| crystal | case | method | remark | grafting density giving the lowest per-molecule energy (of 2.47, 2.89 and 3.46) [molecules/nm²] |
|---|---|---|---|---|
| pristine (110) face of NiAl | ordered monolayer of the phosphonic acid C10H6F17O3P (R-PO(OH)2 → RPO3H* + ½ H2, R = 1H,1H,2H,2H-perfluorodecyl) | rev-vdW-DF2 | this kind of calculation missed its lab check | 2.89 |